{"compound": "Hf₂MoWO₁₀", "space_group": "Pm", "system": "+1% biaxial strain in the (001) plane, other dimensions held", "method": "DFT (PBEsol)", "remark": "doubtful", "electron effective mass m* [m₀]": 0.84}
{"compound": "Cs₃RbI₄", "space_group": "Im3̄m", "method": "DFT (PBEsol)", "electron effective mass m* [m₀]": 0.33}
{"compound": "Sr₃Al₃Si₂VO₁₄", "space_group": "P321", "method": "DFT (r2SCAN)", "remark": "doubtful", "electron effective mass m* [m₀]": 2.71}
{"compound": "BaIn2O4", "space_group": "R-3m", "system": "on the lattice of BaBi2O4", "method": "TASK", "electron effective mass m* [m₀]": 0.45}
{"compound": "Sr₄TeSe₃", "space_group": "I4/mmm", "method": "DFT (LDA)", "electron effective mass m* [m₀]": 0.35}
{"compound": "Mg₂Al₂ZnS₆", "space_group": "C2/m", "method": "DFT (PBEsol)", "remark": "doubtful", "electron effective mass m* [m₀]": 0.40}
{"compound": "HgZnSSe", "space_group": "P63mc", "method": "SCAN", "electron effective mass m* [m₀]": 0.06}
{"compound": "CsK₅P₂", "space_group": "P3m1", "method": "HSEsol", "electron effective mass m* [m₀]": 0.19}
{"compound": "SrSbO₃", "space_group": "C2/m", "method": "M11-L", "electron effective mass m* [m₀]": 0.38}
{"compound": "BaAgBiS₃", "space_group": "P2₁/m", "method": "DFT (PBEsol)", "electron effective mass m* [m₀]": 0.37}
{"compound": "C₁₄H₁₂O₈S₄", "space_group": "P1̄", "system": "at 1.5 GPa", "method": "r²SCAN+D4", "remark": "doubtful", "electron effective mass m* [m₀]": 3.24}
{"compound": "Rb₂SiH₆", "space_group": "Fm3̄m", "method": "DFT (r2SCAN)", "electron effective mass m* [m₀]": 0.45}
{"compound": "C₆H₁₈Cl₄P₂Si", "space_group": "P2₁/c", "system": "at 2 GPa", "method": "r²SCAN+rVV10", "remark": "doubtful", "electron effective mass m* [m₀]": 2.45}
{"compound": "Sr₂TaNO₃", "space_group": "Immm", "system": "at 8 GPa", "method": "BEEF-vdW", "remark": "doubtful", "electron effective mass m* [m₀]": 0.26}
{"compound": "La2YIn3S6", "space_group": "C2/m", "method": "hybrid DFT (HSE06)", "electron effective mass m* [m₀]": 0.75}
{"compound": "KBaAs", "space_group": "F4̄3m", "system": "on the lattice of KBaSb", "method": "DFT (LDA)", "electron effective mass m* [m₀]": 0.20}
{"compound": "RbSrCl₃", "space_group": "R3̄", "method": "DFT (r2SCAN)", "electron effective mass m* [m₀]": 0.46}
{"compound": "C16H4F6P2Se2", "space_group": "P-1", "system": "at 6 GPa", "method": "r²SCAN+D3(BJ)", "remark": "doubtful: the cell isn't fully relaxed", "electron effective mass m* [m₀]": 2.22}
{"compound": "Li₂Ba₂AsBi", "space_group": "P6̄m2", "system": "on the lattice of Li2Ba2SbBi", "method": "hybrid DFT (HSE06)", "electron effective mass m* [m₀]": 0.15}
{"compound": "InAlPSb", "space_group": "P3m1", "method": "DFT (r2SCAN)", "electron effective mass m* [m₀]": 0.10}
{"compound": "Cs₂PdCdBr₆", "space_group": "I4/mmm", "method": "LAK", "electron effective mass m* [m₀]": 0.79}
{"compound": "P₂O₅", "space_group": "P6₃/mmc", "method": "rev-vdW-DF2", "electron effective mass m* [m₀]": 0.50}
{"compound": "LiC₂S₂", "space_group": "C2/m", "method": "DFT (r2SCAN)", "remark": "doubtful", "electron effective mass m* [m₀]": 0.80}
{"compound": "ScAgSe₂", "space_group": "R3̄m", "method": "WC", "electron effective mass m* [m₀]": 1.06}
{"compound": "NiGeO₃", "space_group": "R32", "system": "R32 order with 88% unlike pairs", "method": "r²SCAN+rVV10", "remark": "not the ground state", "electron effective mass m* [m₀]": 0.30}
{"compound": "Na₃PTe₄", "space_group": "Pmn2₁", "method": "r²SCAN+D3(BJ)", "electron effective mass m* [m₀]": 0.88}
{"compound": "K4WO5", "space_group": "I4", "method": "AM05", "electron effective mass m* [m₀]": 0.76}
{"compound": "Cs₂CuAuCl₆", "space_group": "I4/mmm", "method": "GAM", "electron effective mass m* [m₀]": 0.54}
{"compound": "Hf₂FePtSb₂", "space_group": "I4̄2d", "system": "-1.2% biaxial strain in the (001) plane", "method": "r²SCAN+rVV10", "remark": "doubtful", "electron effective mass m* [m₀]": 1.86}
{"compound": "KScTe₂", "space_group": "R3̄m", "method": "DFT (PBEsol)", "electron effective mass m* [m₀]": 0.59}
{"compound": "AlB₂N₃", "space_group": "C2/m", "system": "at 1 GPa", "method": "vdW-DF", "electron effective mass m* [m₀]": 0.70}
{"compound": "CsHTe", "space_group": "P2₁/m", "method": "hybrid DFT (HSE06)", "electron effective mass m* [m₀]": 0.41}